LAK on r2SCAN geometries run on amorphous Ga-Zn oxide (Ga:Zn = 1:5), Zn atom (bonded to 4 O; 2.38 Å from the defect) at interstitial H (charge -1; as a hydroxyl; nearest metals Zn at 2.4 Å, Zn at 2.5 Å, Zn at 2.5 Å, Zn at 2.6 Å and Ga at 2.8 Å) (remark: such values missed their lab check; a learned potential made the glass; metals trap two of the electrons, and in HSE06 such forms are almost never as stable as charge +1; includes a lasting rearrangement of the glass; the sign means little, as η is near 1) finished: ⁶⁷Zn quadrupole coupling constant (C_Q) = -15.1 MHz
HSE06 on r2SCAN geometries run on amorphous oxide with a metal composition of In:Ga:Zn = 4:2:3, Zn atom (bonded to 4 O; 3.85 Å from the defect) at an O vacancy (charge 0; the missing O was bonded to 1 In, 1 Ga and 1 Zn; nearest metals Ga at 1.7 Å, Zn at 1.9 Å, In at 2.4 Å, Zn at 3.0 Å and Zn at 3.5 Å) (remark: such values missed their lab check; a learned potential made the glass) finished: ⁶⁷Zn quadrupole coupling constant (C_Q) = 17.9 MHz
r²SCAN run on gallium zinc oxide (amorphous, 1 Ga per 1 Zn), Zn atom (bonded to 4 O; 3.18 Å from the defect) at interstitial H (charge -1; as H on metal; nearest metals Zn at 1.7 Å, Ga at 1.8 Å, Zn at 3.1 Å, Zn at 3.2 Å and Ga at 3.2 Å) (remark: such values missed their lab check; a learned potential made the glass; usually not the lowest form at this charge; the sign means little, as η is near 1) finished: ⁶⁷Zn quadrupole coupling constant (C_Q) = 19.5 MHz, asymmetry ηQ of the quadrupole coupling tensor = 0.98
LAK on r2SCAN geometries run on amorphous In-Zn oxide (In:Zn = 2:1), Zn atom (bonded to 4 O at 1.91 to 2.05 Å), defect-free, quenched sample 7 (remark: such values missed their lab check; a learned potential made the glass) finished: ⁶⁷Zn quadrupole coupling constant (C_Q) = -13.8 MHz
HSE06 on r2SCAN geometries run on gallium zinc oxide (amorphous, 1 Ga per 2 Zn), Zn atom (bonded to 4 O; 3.31 Å from the defect) at an O vacancy (charge 0; the missing O was bonded to 1 Ga and 3 Zn; nearest metals Ga at 1.4 Å, Zn at 1.6 Å, Zn at 2.2 Å, Zn at 2.3 Å and Zn at 3.2 Å) (remark: such values missed their lab check; a learned potential made the glass; the sign means little, as η is near 1) finished: ⁶⁷Zn quadrupole coupling constant (C_Q) = -33.0 MHz
HSE06 on r2SCAN geometries run on gallium zinc oxide (amorphous, 2 Ga per 1 Zn), Zn atom (bonded to 4 O; 3.78 Å from the defect) at interstitial H (charge +1; as a hydroxyl; nearest metals Ga at 2.3 Å, Ga at 2.4 Å, Ga at 2.6 Å, Ga at 3.3 Å and Ga at 3.3 Å) (remark: such values missed their lab check; a learned potential made the glass) finished: ⁶⁷Zn quadrupole coupling constant (C_Q) = 44.4 MHz
LAK on r2SCAN geometries run on amorphous oxide with a metal composition of In:Ga:Zn = 2:3:1, Zn atom (bonded to 5 O; 3.09 Å from the defect) at an O vacancy holding one H (charge -1; as H on metal; the missing O was bonded to 1 In, 2 Ga and 1 Zn; nearest metals Zn at 1.6 Å, Ga at 2.0 Å, Ga at 2.1 Å, In at 2.5 Å and Ga at 2.9 Å) (remark: such values missed their lab check; a learned potential made the glass; it may ionize in a larger cell; metals trap two of the electrons, and in HSE06 such forms are almost never as stable as charge +1) finished: ⁶⁷Zn quadrupole coupling constant (C_Q) = 23.0 MHz
LAK on r2SCAN geometries run on amorphous oxide with a metal composition of In:Ga:Zn = 1:1:2, Zn atom (bonded to 4 O at 1.91 to 2.05 Å), defect-free, quenched sample 8 (remark: such values missed their lab check; a learned potential made the glass) finished: ⁶⁷Zn quadrupole coupling constant (C_Q) = -22.2 MHz
HSE06 on r2SCAN geometries run on amorphous In-Zn oxide (In:Zn = 1:3), Zn atom (bonded to 3 O; to 4 O without the defect; 2.85 Å from the defect) at an O vacancy holding one H (charge +1; as H on metal; the missing O was bonded to 1 In and 3 Zn; nearest metals Zn at 2.0 Å, Zn at 2.1 Å, In at 2.4 Å, Zn at 2.8 Å and Zn at 3.4 Å) (remark: such values missed their lab check; a learned potential made the glass) finished: ⁶⁷Zn quadrupole coupling constant (C_Q) = 53.4 MHz
r²SCAN run on amorphous In-Zn oxide (In:Zn = 1:1), Zn atom (neighbours O at 1.99, 2.01 and 2.03 Å; H at 1.66 Å; nearest metal Zn at 2.77 Å; 1.66 Å from the defect) at an O vacancy with one H 4.1 Å away (charge -1; as H on metal; the missing O was bonded to 2 In and 2 Zn; the metals nearest to the vacant site are Zn at 1.6 Å, In at 1.8 Å, In at 2.5 Å, In at 3.1 Å and Zn at 3.3 Å) (remark: such values missed their lab check; a learned potential made the glass; metals trap two of the electrons, and in HSE06 such forms are almost never as stable as charge +1) finished: ⁶⁷Zn quadrupole coupling constant (C_Q) = 20.2 MHz, asymmetry ηQ of the quadrupole coupling tensor = 0.77
HSE06 on r2SCAN geometries run on indium zinc oxide (amorphous, 1 In per 5 Zn), Zn atom (bonded to 4 O; 2.29 Å from the defect) at an O vacancy holding two H (charge 0; as two H on metals; the missing O was bonded to 4 Zn; nearest metals Zn at 1.9 Å, Zn at 1.9 Å, Zn at 2.3 Å, Zn at 2.4 Å and Zn at 3.1 Å) (remark: such values missed their lab check; a learned potential made the glass; the sign means little, as η is near 1) finished: ⁶⁷Zn quadrupole coupling constant (C_Q) = -26.9 MHz
r2SCAN with semicore states run on amorphous oxide with a metal composition of In:Ga:Zn = 1:1:4, Zn atom (bonded to 4 O at 1.90 to 2.13 Å), defect-free, quenched sample 5 (remark: such values missed their lab check; a learned potential made the glass) finished: ⁶⁷Zn quadrupole coupling constant (C_Q) = 47.7 MHz
LAK on r2SCAN geometries run on amorphous oxide with a metal composition of In:Ga:Zn = 5:1:6, Zn atom (bonded to 5 O at 2.01 to 2.17 Å), defect-free, quenched sample 6 (remark: such values missed their lab check; a learned potential made the glass) finished: ⁶⁷Zn quadrupole coupling constant (C_Q) = 15.2 MHz
LAK on r2SCAN geometries run on amorphous oxide with a metal composition of In:Ga:Zn = 3:2:1, Zn atom (bonded to 3 O and 1 H; to 4 O without the defect; 1.69 Å from the defect) at interstitial H (charge -1; as H on metal; nearest metals Ga at 1.7 Å, Zn at 1.7 Å, Ga at 2.4 Å, In at 2.9 Å and In at 2.9 Å) (remark: such values missed their lab check; a learned potential made the glass; usually not the lowest form at this charge; the sign means little, as η is near 1) finished: ⁶⁷Zn quadrupole coupling constant (C_Q) = 32.3 MHz
HSE06 on r2SCAN geometries run on indium zinc oxide (amorphous, 5 In per 1 Zn), Zn atom (bonded to 4 O; 3.87 Å from the defect) at interstitial H (charge -1; as H on metal; nearest metals In at 1.9 Å, In at 2.0 Å, In at 2.8 Å, Zn at 3.0 Å and In at 3.2 Å) (remark: such values missed their lab check; a learned potential made the glass; usually not the lowest form at this charge; includes a lasting rearrangement of the glass) finished: ⁶⁷Zn quadrupole coupling constant (C_Q) = -26.4 MHz
r²SCAN run on gallium zinc oxide (amorphous, 5 Ga per 1 Zn), Zn atom (bonded to 3 O; 3.92 Å from the defect) at an O vacancy holding one H (charge +1; as H on metal; the missing O was bonded to 3 Ga; nearest metals Ga at 1.7 Å, Ga at 1.8 Å, Ga at 2.6 Å, Ga at 3.3 Å and Ga at 3.4 Å) (remark: such values missed their lab check; a learned potential made the glass; includes a lasting rearrangement of the glass) finished: ⁶⁷Zn quadrupole coupling constant (C_Q) = 34.3 MHz, asymmetry ηQ of the quadrupole coupling tensor = 0.87